First-principles data

hexagonal Nb4ZnAlC2 (P-6m2) / PET-OMat-S (machine-learned potential) / heat of formation -0.4 eV/atom
tetragonal CoNi2Sn (P4/mmm) / optB88-vdW+SOC / N(E) within ~0.2 eV of EF 0.935 states/eV per atom / largest local spin magnetic moment μ_spin 0.728 μ_B / largest single-atom μ_orb (magnitude) 0.058 μ_B